Task: estimate the HSE06 result for O vacancy in cubic Y2O3 (space group Ia-3).
Answer: net spin moment (charge +2) 0 μB, net spin moment (charge +1) 1 μB, net spin moment (charge 0) 0 μB and net spin moment (charge -1) 1 μB

Task: estimate the HSE06 result for the Mg_In–Sn_In center in bixbyite diindium trioxide.
Answer: net spin moment (charge +1) 1 μB and net spin moment (charge 0) 0 μB

Q: What does HSE06 give for the Mg_Si–O_i center in β-trisilicon tetranitride (remark: the host may rearrange around Mg_Si–O_i(-4); Mg_Si–O_i(-4) may not be converged; Mg_Si–O_i can rearrange into a lower defect)?
A: The net spin moment (charge -4) is 0 μB.

Q: What does HSE06 give for the Fe_i defect in Si (elemental silicon)?
A: The net spin moment (charge +1) is 3 μB and the net spin moment (charge 0) is 2 μB.